yttrium carbonate (space group I2_13) by DFT (r2SCAN) → α_V/3 at 300 K 4.6 ppm/K, linear thermal expansivity α averaged over the range 300–1000 K 5.7 ppm/K, coefficient of thermal expansion at 300 K in the full quasiharmonic approximation 4.7 ppm/K, average Gruneisen parameter at 300 K 0.51, thermal pressure coefficient at 300 K 0.95 MPa/K, ΔV_ZP/V_static 0.75 % of volume
BiSc3S6 (space group P21/m) by r2SCAN+SOC → intrinsic carrier concentration at 900 K 1.8e+16 cm^-3
Zn2GeSe4 (space group I-42m) by DFT (r2SCAN) (remark: signs depend on the cell's orientation) → electrooptic constant r41 4.16 pm/V, electrooptic constant r63 3.80 pm/V
intermetallic Y2Ir2Cu (space group Immm) by PBEsol+SOC → a-axis plasma energy 3.5 eV, b-axis plasma energy 3.5 eV, plasma frequency ω_p along c 3.5 eV
barium yttrium manganese oxide (BaYMn2O5) (space group P4/nmm) by r2SCAN+U (remark: without LO-TO splitting) → highest-frequency Γ mode without LO–TO splitting 562 cm⁻¹
bismuth scandium chromium oxide (BiScCr2O6) (space group R3) by r2SCAN+U and HSE06 → maximum longitudinal piezoelectric coefficient e_33* 2.04 C/m², maximum d_33 over all directions 10.6 pC/N, maximum shear piezoelectric response d_shear 9.5 pC/N, magnitude of the piezoelectric charge constant under hydrostatic pressure 8.9 pC/N, highest longitudinal piezoelectric coefficient g 50.5 mV m/N, max. coupling kt² 9.4 %
AgIn3As2S2 (space group P-4m2) by r2SCAN+rVV10 → average phonon frequency of the Ag atoms 67 cm⁻¹, average phonon frequency of the In atoms 121 cm⁻¹, average phonon frequency of the As atoms 179 cm⁻¹, average phonon frequency of the S atoms 237 cm⁻¹
M′-type samarium tantalate by DFT (r2SCAN) → optical dielectric constant 4.33, ε_ionic 10.8, refr. index 2.08, birefringence 0.105, normal-incidence reflectivity from ε_∞ 0.123, electronic polarizability 9.67 Å³ per formula unit